Computed values

[GGA-PBEsol] Zn4Zr3Hf (Im-3m): bulk modulus = 121 GPa
[DD-r²SCANH] double perovskite NbAlSr2O6, (110)-plane biaxial strain: -0.5%: calculated smallest direct gap = 5.474 eV
[GGA-PBEsol] Al4P3Sb (Amm2), +2% strain applied along the [100] axis: longest distance from Sb to its first shell of neighbours = 2.581 Å, mean transverse strain = -0.526 %
[RPA@r²SCAN] SnCSi6 (Pmm2): energy of mixing from SnSi3 and CSi3 in the Pmmn structure = 142.6 meV/atom
[GGA-PBEsol] Au4Pd2Ba (I4/mmm): volume = 19.2 Å³ per atom
[HSE] AlAu2Ta (P6_3/mmc), cell parameters taken from ZrAu2Al: calculated band gap = 0.00 eV
[r²SCAN] GaMn2Ti (Fm-3m), +2.4% biaxial strain parallel to (001), zero out-of-plane strain (remark: doubtful): lowest optical phonon at the zone centre (negative if imaginary) = 164.8 cm⁻¹
[AM05] InMn2Ge (P4/mmm): net moment = 0.94 μB per atom